Task: estimate the r2SCAN result for trigonal Ag2 In2 Mg1 Sr1 [P-3m1] ([1-100]–[0001] shear strain: +3%).
Answer: avg. NN distance r_NN 2.919 Å, shortest Ag–neighbor distance in the first coordination shell 2.760 Å and longest Ag bond length in the first coordination shell 3.073 Å